Simulation summary

- (101)-oriented alpha-cristobalite SiO2 with 4.9 Q3 Si-OH surface sites per nm², band of the O-H stretch of OH bonded to Hf (the highest in wavenumber of 3 such; one mode per cell) at the reacting site after the step O-HfCl(OH)2* + H2O → O-Hf(OH)3* + HCl (earlier: HfCl4 binds at O-H and loses Cl as HCl, then H2O replaces the grafted group's Cl with OH, releasing HCl (twice)), cell area 1.6 nm²: rev-vdW-DF2 (remark: not checked against measurements; the product may have lower forms) infrared band strength per cell for out-of-plane polarisation 100 km/mol